When a single adatom of Ru on Co(0001) with one quarter of its top-layer sites taken by Ga is calculated with transition-state theory on r2SCAN+rVV10 with RPBE's prefactor (remark: not checked against measurements; the added element's arrangement is assumed), the hopping rate per path in the easiest direction at 25 °C is 13 s⁻¹, the hopping rate per path in the easiest direction at 100 °C is 2200 s⁻¹, the hopping rate per path in the easiest direction at 250 °C is 750000 s⁻¹ and the hopping rate per path in the easiest direction at 400 °C is 1.9e+07 s⁻¹.
We ran transition-state theory on PBEsol with r2SCAN+rVV10's prefactor on a single Co adatom on 1 ML pseudomorphic Au/Ru(0001) (remark: not checked against measurements; the added element's arrangement is assumed) and found that its hopping rate per path in the easiest direction at 25 °C is 4.7e+10 s⁻¹ and its hopping rate per path in the easiest direction at 100 °C is 1e+11 s⁻¹.
When a single W adatom on W(110) with Cu in a quarter of its top layer is calculated with transition-state theory on PBEsol with r2SCAN+rVV10's prefactor (remark: not checked against measurements; the added element's arrangement is assumed), the hopping rate per path in the easiest direction at 25 °C is 3.2e-09 s⁻¹, the hopping rate per path in the easiest direction at 100 °C is 5.1e-05 s⁻¹, the hopping rate per path in the easiest direction at 250 °C is 3.2 s⁻¹ and the hopping rate per path in the easiest direction at 400 °C is 1400 s⁻¹.
When an isolated Cu adatom on Cu(100) with 0.25 ML of Ag substituted into the surface layer is calculated with transition-state theory on r2SCAN+rVV10 (remark: not checked against measurements; the added element's arrangement is assumed), the hopping rate per path in the easiest direction at 25 °C is 63 s⁻¹, the hopping rate per path in the easiest direction at 100 °C is 9800 s⁻¹, the hopping rate per path in the easiest direction at 250 °C is 3.1e+06 s⁻¹ and the hopping rate per path in the easiest direction at 400 °C is 7.6e+07 s⁻¹.
We ran transition-state theory on RPBE with r2SCAN+rVV10's prefactor on a single Ru adatom on Ir(111) under 1.5% of biaxial tension (remark: not checked against measurements; functionals disagree on its spin) and found that its hopping rate per path in the easiest direction at 25 °C is 1.3e+06 s⁻¹, its hopping rate per path in the easiest direction at 100 °C is 2.4e+07 s⁻¹, its hopping rate per path in the easiest direction at 250 °C is 6.5e+08 s⁻¹ and its hopping rate per path in the easiest direction at 400 °C is 4.1e+09 s⁻¹.
When a W monomer on bare TiN(100) is calculated with transition-state theory on RPBE with r2SCAN+rVV10's prefactor (remark: the same calculation in r2SCAN+rVV10 missed its lab check on barriers; the program warned about an electronic state), the hopping rate per path in the easiest direction at 25 °C is 140 s⁻¹, the hopping rate per path in the easiest direction at 100 °C is 14000 s⁻¹, the hopping rate per path in the easiest direction at 250 °C is 2.6e+06 s⁻¹ and the hopping rate per path in the easiest direction at 400 °C is 4.8e+07 s⁻¹.
When a single adatom of Mo on Ta(110) with one quarter of its top-layer sites taken by Ti is calculated with transition-state theory on r2SCAN+rVV10 with PBEsol's prefactor (remark: not checked against measurements; the slab's magnetism may be an artefact; the added element's arrangement is assumed), the hopping rate per path in the easiest direction at 25 °C is 4.1 s⁻¹, the hopping rate per path in the easiest direction at 100 °C is 930 s⁻¹, the hopping rate per path in the easiest direction at 250 °C is 460000 s⁻¹ and the hopping rate per path in the easiest direction at 400 °C is 1.4e+07 s⁻¹.
We ran transition-state theory on r2SCAN+rVV10 with PBEsol's prefactor on one Co adatom on surface-alloyed Mo(110) (top-layer atomic ratio Co:Mo = 1:3) (remark: not checked against measurements; the added element's arrangement is assumed) and found that its hopping rate per path in the easiest direction at 25 °C is 13 s⁻¹, its hopping rate per path in the easiest direction at 100 °C is 2600 s⁻¹, its hopping rate per path in the easiest direction at 250 °C is 1.1e+06 s⁻¹ and its hopping rate per path in the easiest direction at 400 °C is 3e+07 s⁻¹.
We ran transition-state theory on PBEsol with r2SCAN+rVV10's prefactor on an adsorbed Al monomer on the p(2×2) buckled-dimer phase of clean Si(100) (remark: the same calculation in r2SCAN+rVV10 missed its lab check on barriers) and found that its hopping rate per path in the easiest direction at 25 °C is 33000 s⁻¹, its hopping rate per path in the easiest direction at 100 °C is 1.3e+06 s⁻¹, its hopping rate per path in the easiest direction at 250 °C is 9e+07 s⁻¹ and its hopping rate per path in the easiest direction at 400 °C is 9.4e+08 s⁻¹.
We ran transition-state theory on RPBE with PBEsol's prefactor on F_1 on Pd(111) (remark: the same calculation in r2SCAN+rVV10 missed its lab check on barriers; the slab's magnetism may be an artefact; only a scale, as the barrier is under 3 kT) and found that its hopping rate per path in the easiest direction at 250 °C is 4.8e+11 s⁻¹ and its hopping rate per path in the easiest direction at 400 °C is 9.1e+11 s⁻¹.